{"compound": "RhW", "space_group": "P4/mmm", "system": "(110)-oriented surface, slab thickness = 11.6 Å", "method": "r2SCAN meta-GGA", "calculated VBM–CBM gap [eV]": 0.00, "experiment": "bulk RhW (phase not stated): band gap = 0 eV (a metal, no gap)"}